Ti3Ag3Ir2 [R-3m, #166] | LDA (remark: doubtful: it includes the strain energy of another functional's geometry) | formation energy from the elements -0.06 eV/atom
Cd4SSeTe2 [Cmmm, #65] | GGA-PBEsol | formation energy from the elements -0.32 eV/atom
MgHg2S3 [Cc, #9] | MS2 (remark: doubtful: it includes the strain energy of another functional's geometry) | formation energy from the elements -0.64 eV/atom
FeGa [Pm-3m] | SevenNet-0 (machine-learned potential) | formation energy from the elements -0.14 eV/atom